DFT results

Calculations on the (100) face of Nb12 O44 Sn7 (P-1) with r²SCAN yield a surface formation energy of 1.13 J/m².
With r²SCAN, we obtain for the (010) face of Pd2 Si1 Zn1 (P2<sub>1</sub>) a surface formation energy of 1.20 J/m².
Calculations on the (100) face of Mo3 N6 O6 Sr3 Y2 (Ia-3) with r²SCAN (remark: may be polar) yield a surface formation energy of 1.53 J/m².
Calculations on the (0001) face of K2 Pt8 Rb1 (P6<sub>3</sub>/mmc) (another termination) with r²SCAN yield a surface formation energy of 0.97 J/m².
Calculations on the (001) surface of LiMnAl2 (P4/mmm) with r²SCAN yield a surface formation energy of 0.90 J/m².
With r2SCAN+rVV10, we obtain for the (110) face of Al2 Li1 Rh1 (Fm-3m) a surface formation energy of 1.62 J/m².
With GGA-PBEsol, we obtain for the (010) face of Al2 Ca1 Cu2 Mg1 (Cmmm) a surface formation energy of 0.99 J/m².
With r2SCAN+rVV10, we obtain for the (401) face of K1 O5 Sc3 (C2/m) (remark: may be polar) a surface formation energy of 1.15 J/m².
With r²SCAN, we obtain for the (100) face of Ru4 Sc2 Sn1 Te1 (P4/mmm) a surface formation energy of 1.76 J/m².
Calculations on the (331) surface of half-Heusler HfPtGe (F-43m) with r²SCAN (remark: may be polar) yield a surface formation energy of 2.14 J/m².
Calculations on the (001) surface of Mn3ZnB4 (Pmmm) with GGA-PBEsol yield a surface formation energy of 1.88 J/m².
Calculations on the (22-1) face of sulfuryl azide fluoride (Cc) with r2SCAN+rVV10 yield a surface formation energy of 0.24 J/m².
Calculations on the (032) face of Ga3 Ge2 In1 S2 (Pc) with r²SCAN (remark: may be polar) yield a surface formation energy of 0.60 J/m².
Calculations on the (40-1) face of Hf2 O10 Pb3 (P2<sub>1</sub>/c) with r²SCAN (remark: perhaps lowered by a distortion) yield a surface formation energy of 1.22 J/m².
Calculations on the (111) face of Mg3 Pt1 (Pm-3m) with r²SCAN yield a surface formation energy of 0.95 J/m².
Calculations on the (100) face of Ga9 Mn2 (P2<sub>1</sub>/c) with r²SCAN yield a surface formation energy of 0.91 J/m².